{"formula": "Rb₃LuBr₆", "sg": "R-3", "xc": "r2SCAN meta-GGA", "density ρ [g/cm^3]": 3.756, "mean nearest-neighbor separation [Å]": 2.953, "a [Å]": 8.497, "unit-cell edge length c [Å]": 19.32, "average nearest-neighbor distance at the 6-coordinate Lu site [Å]": 2.749}
{"formula": "AgSbS₂", "sg": "Pnma", "xc": "r2SCAN+D3(BJ)", "density ρ [g/cm^3]": 5.262, "mean nearest-neighbor separation [Å]": 2.469, "a [Å]": 6.195, "unit-cell edge length b [Å]": 3.854, "unit-cell edge length c [Å]": 15.53, "average nearest-neighbor distance at the 4-coordinate Ag site [Å]": 2.552, "measured": "AgSbS2 (miargyrite, C2/c): density = 5.26 g/cm³"}